Simulation summary

Formula, Space group, Theory, Result
Sr2PdCuAs4, Amm2, r²SCAN, shear modulus 28.2 GPa; Young's modulus E 74.9 GPa; Poisson's ratio ν 0.33; ρ 6.19 g cm⁻³; hydrostatic bulk modulus 72.3 GPa; elastic anisotropy index Aᵁ 0.45
Tl3La2CeTe6, C2/m, r2SCAN+rVV10, zz component of the La electric-field-gradient tensor in its principal axis system 1.19 ×10²¹ V/m²; EFG asymmetry parameter η at the La site 0.07; magnitude of the La quadrupole coupling constant 5.93 MHz; highest zero-field quadrupole resonance frequency of the La nuclei 1.27 MHz
LiH2PO3, Pna2_1, r²SCAN, ratio of bulk modulus to shear modulus 1.91; longitudinal sound velocity 5.06 km s⁻¹; shear wave velocity 2.81 km s⁻¹; Debye velocity 3.13 km s⁻¹; Debye temperature θ_D 429 K; minimum phonon thermal conductivity 1.3 W/mK
Ba3MgAg2, P4/mmm, r²SCAN, real part of the relative permittivity at 633 nm 3.5; ε″(633 nm) 7.8
La2MnPt7P3, I-4m2, r²SCAN, N(E_F) with SOC 0.41 per eV per atom; cohesive energy per atom with spin-orbit coupling (SOC) 5.45 eV/atom
LaAuGa2, Cmcm, r²SCAN, La 5d PDOS at E_F (states/eV/La atom) 0.38; La 4f PDOS at E_F (states/eV/La atom) 0.067; Au 5d PDOS at E_F (states/eV/Au atom) 0.070; Ga 4s PDOS at E_F (states/eV/Ga atom) 0.034; Ga 4p PDOS at E_F (states/eV/Ga atom) 0.18
CaHfF6, Cmme, r²SCAN, zz component of the Ca electric-field-gradient tensor in its principal axis system 2.19 ×10²¹ V/m²; EFG asymmetry parameter η at the Ca site 0.31; magnitude of the Ca quadrupole coupling constant 2.16 MHz; highest zero-field quadrupole resonance frequency of the Ca nuclei 0.458 MHz; zz component of the Hf electric-field-gradient tensor in its principal axis system 23.8 ×10²¹ V/m²; EFG asymmetry parameter η at the Hf site 0.19
LaMg2Ga, Cmcm, r²SCAN, electronic density of states at the Fermi level N(E_F) 0.26 per eV per atom
NaTlMgCl6, P-31c, r2SCAN+rVV10, electron mass m* in the basal (ab) plane 1.2 mₑ; m_e* along c 2.1 mₑ
ErPtSn, P-62m, r²SCAN, average Bader volume of Er 15.5 Å³; average Bader volume of Pt 26.2 Å³; average Bader volume of Sn 21.7 Å³
NbMnRuAl, F-43m, r²SCAN, cell volume per atom 14.8 A^3/atom
KCaTmBr6, P-31c, r2SCAN+rVV10, average Bader volume of K 22.2 Å³; average Bader volume of Ca 13.7 Å³; average Bader volume of Tm 14.6 Å³; average Bader volume of Br 42.7 Å³
Rb2Ag2US4, C2/m, r2SCAN+rVV10 shifted to the HSE06 gap, theoretical absorption onset energy minus bandgap 0.32 eV; direct-transition absorption onset at α = 10 × 10⁴ cm⁻¹ 3.07 eV; α_dir(589 nm) 0.00 per μm; ideal PCE at 0.5 μm absorber thickness (direct transitions only) 10.4 %
ScGa2, Cmmm, r²SCAN, zz component of the Sc electric-field-gradient tensor in its principal axis system -0.45 ×10²¹ V/m²; EFG asymmetry parameter η at the Sc site 0.73; magnitude of the Sc quadrupole coupling constant 2.37 MHz; highest zero-field quadrupole resonance frequency of the Sc nuclei 0.480 MHz
LaNiGa6, P4/mmm, r²SCAN, CIE 1976 lightness 80; a* (CIELAB colour) 0.00; yellowness (b*) 0.00; CIELAB chroma C* 0.00
ScHf3S6, C2/m, r²SCAN, elastic modulus c44 60.1 GPa; elastic modulus c55 62.9 GPa; elastic modulus c66 56.7 GPa; elastic modulus c15 -15.6 GPa; elastic modulus c25 19.5 GPa; elastic modulus c35 0.6 GPa
Ba2MgGa, Cmcm, r²SCAN, magnetisation μ_0M 0.040 T; spin polarization at the Fermi level 21 %
BiAlTeO6, P-31c, r²SCAN, magnitude of the O quadrupole coupling constant 6.26 MHz; highest zero-field quadrupole resonance frequency of the O nuclei 1.74 MHz
Na6BaHg2, P4/mmm, r²SCAN, theoretical electronic band gap 0.00 eV
YWN3, Pmc2_1, r2SCAN shifted to the HSE06 gap, refractive index extrapolated to infinite wavelength 2.80; clamped-ion dielectric permittivity ε(∞) 7.84; 589 nm refractive index 2.99; Δn (long-wavelength limit) 0.232; birefringence at 589 nm 0.275; direct-transition absorption onset at α = 1 × 10⁴ cm⁻¹ 3.01 eV
AgSnSe2, R-3m, r²SCAN, reflectivity at 450 nm 36 %; reflectivity at 550 nm 47 %; reflectivity at 633 nm 49 %; reflectivity at 650 nm 48 %
NbV3W4, P4/mmm, r²SCAN, CIE 1976 lightness 80; a* (CIELAB colour) 0.00; yellowness (b*) 1; CIELAB chroma C* 1
NaLi2YBi2, P-3m1, r²SCAN, magnitude of the Bi quadrupole coupling constant 33.6 MHz; highest zero-field quadrupole resonance frequency of the Bi nuclei 5.61 MHz
Mg5CdS6, C2/m, r2SCAN + SOC, valence-band spin-splitting energy 0.00 meV; spin-splitting coefficient α_VB 0.00 eV Å; spin splitting of the conduction band 0.00 meV; spin-splitting parameter α of the conduction band 0.00 eV Å